First-principles data

Within LAK on r2SCAN geometries, InSb (space group F-43m) doped with 9.0×10²⁰ cm⁻³ Te occupying 6.25% of the Sb sublattice (without spin-orbit coupling, r2SCAN+rVV10 cell size and shape kept as before doping, periodically spaced neutral dopants) (remark: not checked against measurements) is found to have a free-electron-to-donor ratio n/N_D of 1. Within HSE06 on r2SCAN geometries, crystalline InGaZnO4 (R3m) at a substitutional Tl doping level of 1.4×10²¹/cm³ (Zn-site fraction 11.1%) (Ga/Zn layer-ordered crystal, periodic neutral dopants, pristine r2SCAN cell, no SOC) (remark: not checked against measurements; one dopant per cell can't show mixed charge states) is found to have a free-electron-to-donor ratio n/N_D of 1. Within TASK on r2SCAN geometries, the R3m phase of InGaZnO4 with tungsten impurities occupying 4% of the zinc lattice sites (4.9×10²⁰ per cm³) (Ga and Zn on distinct layers, neutral supercell dopants, host r2SCAN lattice constants, 3m site symmetry, SOC neglected) (remark: not checked against measurements; one dopant per cell can't show mixed charge states) is found to have a free-electron-to-donor ratio n/N_D of 2. Within LAK on r2SCAN geometries, ZnTe (F-43m) with Br on 6.25% of the Te sites (1.1×10²¹ cm⁻³) (periodic array of neutral dopants, at the undoped r2SCAN+rVV10 lattice, no spin-orbit coupling) (remark: not checked against measurements) is found to have a free-electron-to-donor ratio n/N_D of 1. Within DFT (r2SCAN), W-doped rutile GeO2 (P42/mnm) with 4.17% of the Ge sites substituted (1.5×10²¹ cm⁻³) (neutral dopants in periodic images, cell of undoped host at r2SCAN, D_2h, no SOC) (remark: not checked against measurements; another form is close in energy, and other methods may prefer it; one dopant per cell can't show mixed charge states; dopant states pin the Fermi level, so the carrier count is an estimate) is found to have a free-electron-to-donor ratio n/N_D of 0.04. ZnSe (space group F-43m) doped with 6.9×10²⁰ cm⁻³ Al occupying 3.12% of the Zn sublattice (periodic neutral impurities, r2SCAN lattice of the undoped host, spin-orbit coupling neglected) was studied in LAK on r2SCAN geometries (remark: not checked against measurements), where its free-electron-to-donor ratio n/N_D equals 1. crystalline InGaZnO4 (R3m) at a substitutional Ti doping level of 3.1×10²¹/cm³ (Zn-site fraction 25%) (crystal with separate Ga and Zn layers, neutral dopants in a periodic supercell, undoped r2SCAN lattice parameters, C_s site symmetry, without SOC) was studied in DFT (r2SCAN) (remark: not checked against measurements; another form is close in energy, and other methods may prefer it; one dopant per cell can't show mixed charge states), where its free-electron-to-donor ratio n/N_D equals 1. cubic In2O3 (space group Ia-3) in which I replaces 1.04% of the O atoms (4.8×10²⁰ cm⁻³) (periodic neutral impurities, r2SCAN lattice of the undoped host, spin-orbit coupling neglected) was studied in DFT (r2SCAN) (remark: not checked against measurements), where its free-electron-to-donor ratio n/N_D equals 1. Within DFT (r2SCAN), crystalline InGaZnO4 (R3m) at a substitutional Ge doping level of 1.4×10²¹/cm³ (Zn-site fraction 11.1%) (crystal with separate Ga and Zn layers, neutral dopants in a periodic supercell, undoped r2SCAN lattice parameters, C_s site symmetry, without SOC) (remark: not checked against measurements) is found to have a free-electron-to-donor ratio n/N_D of 2. Within DFT (r2SCAN), wurtzite CdSe (P63mc) with In on 6.25% of the Cd sites (1.1×10²¹ cm⁻³) (periodic array of neutral dopants, at the undoped r2SCAN+rVV10 lattice, no spin-orbit coupling) (remark: not checked against measurements) is found to have a free-electron-to-donor ratio n/N_D of 1. BAs (space group F-43m) doped with 5.7×10²⁰ cm⁻³ S occupying 1.56% of the As sublattice (periodic neutral impurities, r2SCAN lattice of the undoped host, spin-orbit coupling neglected) was studied in LAK on r2SCAN geometries (remark: not checked against measurements), where its free-electron-to-donor ratio n/N_D equals 1.